Crystal	Space group	Functional	Field gradient Vzz (Pt) [×10²¹ V/m²]	Field gradient's asymmetry (Pt)
Ga₄PtCa	Cmcm	DFT-r2SCAN	7.83	0.20